With ωB97X-D3(BJ), we obtain for the product-side complex on the gas-phase ligand-exchange pathway from SiHCl$_2$CH$_3$ + Al(CH$_3$)$_3$ to SiCl$_2$(CH$_3$)$_2$ + AlH(CH$_3$)$_2$ (spin-zero state) a r(Al–H) for the bond made in the reaction of 1.61 Å and a Mayer bond order of the new Al–H bond made by the reaction of 0.89.

Calculations on the gas-phase insertion AlH(CH3)2 + GeH2 → Al(GeH3)(CH3)2 with ωB97X-D3(BJ) yield a r(Al–H) of the reacting bond in the first reactant of 1.59 Å, an Al-H Mayer BO (reacting bond, reactant 1) of 0.94 and an Al partial charge in the first reactant (Hirshfeld scheme) of 0.55 e.

With ωB97X-D3(BJ), we obtain for Al(N(CH$_3$)$_2$)3 + Si$_2$H$_6$ → AlH(N(CH$_3$)$_2$)2 + CH$_3$N(CH$_3$)SiH$_2$SiH$_3$ (gas phase) a r_Al–H (new bond in product 1) of 1.58 Å, an Al–H Mayer bond order in the first product (new bond) of 0.98, a Hirshfeld charge q(Al) in the first product of 0.53 e, a r_Si–N (new bond in product 2) of 1.72 Å, a MBO(Si–N) for the new bond in the second product of 1.12 and a Hirshfeld charge q(Si) at the reaction site of product 2 of 0.26 e.

Calculations on the product complex of the gas-phase ligand exchange GeH4 + Al(N(CH3)2)3 → GeH3N(CH3)2 + AlH(N(CH3)2)2 (singlet) with ωB97X-D3(BJ) yield a r(Al–H) for the bond made in the reaction of 1.60 Å and a Mayer bond order of the new Al–H bond made by the reaction of 1.00.